First-principles data

Al4Ba3O9 in P-1 was studied in r²SCAN, where its enthalpy of formation equals -3.27 eV atom⁻¹.

Within r2SCAN+U, FeLaO4Sr in I4mm is found to have a hull distance of 11 meV atom⁻¹ and a density of 6.04 g/cm^3.

Within HSE06+SOC, p-type carriers in SSe2Y2 in Cmcm is found to have a thermopower S with 1e+18 carriers/cm³ at 300 K of 424 μV K⁻¹, a thermopower S with 1e+19 carriers/cm³ at 300 K of 233 μV K⁻¹, a thermopower S with 1e+20 carriers/cm³ at 300 K of 85 μV K⁻¹ and a thermopower S with 1e+21 carriers/cm³ at 300 K of 27 μV K⁻¹.

O4RhSb in I4_1md was studied in r²SCAN, where its centre of the most intense infrared absorption band equals 663 cm^-1, its integrated molar absorption coefficient of the strongest IR band equals 1603 km/mol, its ΣI_IR equals 3604 km/mol and its highest LO frequency of the IR-active modes equals 772 cm^-1.